{"formula": "palladium selenide PdSe₂", "sg": "Pnnm", "xc": "linear response in PBEsol", "electron-phonon coupling λ": 0.84}
{"formula": "intermetallic Ra₂SrCa", "sg": "F4̄3m", "xc": "linear response in PBEsol", "electron-phonon coupling λ": 0.41}
{"formula": "TiP-type HfP", "sg": "P6₃/mmc", "xc": "linear response in PBEsol", "electron-phonon coupling λ": 0.21}
{"formula": "intermetallic Hf₃Zr₃RuIn₂", "sg": "P6̄2m", "xc": "linear response in r2SCAN", "electron-phonon coupling λ": 0.88}
{"formula": "barium molybdenum phosphide BaMo₂P₂", "sg": "Immm", "xc": "linear response in PBEsol", "electron-phonon coupling λ": 0.28}
{"formula": "intermetallic Zr₂Cu", "sg": "I4/mcm", "xc": "linear response in PBEsol", "electron-phonon coupling λ": 1.56}
{"formula": "intermetallic MgTl₃", "sg": "Pm3̄m", "xc": "linear response in PBEsol", "electron-phonon coupling λ": 1.17}
{"formula": "LiLuTl2", "sg": "Fm-3m", "xc": "linear response in PBEsol", "electron-phonon coupling λ": 0.26}
{"formula": "intermetallic CoCuBe₂", "sg": "P4/mmm", "xc": "linear response in PBEsol", "electron-phonon coupling λ": 0.20}
{"formula": "lithium aluminum boride Li₂AlB₂", "sg": "R3̄m", "xc": "linear response in r2SCAN", "electron-phonon coupling λ": 0.80}
{"formula": "intermetallic Nb₂MoOs", "sg": "Fm3̄m", "xc": "linear response in PBEsol", "electron-phonon coupling λ": 0.28}
{"formula": "titanium niobium boride TiNb₂B₂", "sg": "P4/mbm", "xc": "linear response in PBEsol", "electron-phonon coupling λ": 0.39}
{"formula": "intermetallic Ba₃Pd", "sg": "P3̄m1", "xc": "linear response in PBEsol", "electron-phonon coupling λ": 0.19}
{"formula": "intermetallic Zn₈Al", "sg": "R3̄m", "xc": "linear response in r2SCAN", "electron-phonon coupling λ": 0.48}
{"formula": "titanium hydride Ti₂H₅", "sg": "R3̄m", "xc": "linear response in PBEsol", "electron-phonon coupling λ": 0.40}
{"formula": "Co2AlSi3", "sg": "P-4m2", "xc": "linear response in PBEsol", "electron-phonon coupling λ": 0.56}
{"formula": "B₂CPd₂Th", "sg": "I4/mmm", "xc": "linear response in PBEsol", "electron-phonon coupling λ": 0.88}
{"formula": "intermetallic Ti₃Nb₃HgIn", "sg": "P4mm", "xc": "linear response in PBEsol", "electron-phonon coupling λ": 0.43}
{"formula": "Rh3H8", "sg": "I4/mmm", "xc": "linear response in r2SCAN", "electron-phonon coupling λ": 0.32}
{"formula": "ThPd2Ge2", "sg": "P4/nmm", "xc": "linear response in r2SCAN", "electron-phonon coupling λ": 0.46}
{"formula": "intermetallic BaSrPt", "sg": "R3m", "xc": "linear response in PBEsol", "electron-phonon coupling λ": 0.14}
{"formula": "intermetallic ScCuBe₂", "sg": "R3̄m", "xc": "linear response in r2SCAN", "electron-phonon coupling λ": 0.44}
{"formula": "intermetallic ScRu₂Al", "sg": "Fm3̄m", "xc": "linear response in r2SCAN", "electron-phonon coupling λ": 0.58}
{"formula": "AsPdSe", "sg": "P2₁3", "xc": "linear response in PBEsol", "electron-phonon coupling λ": 0.48}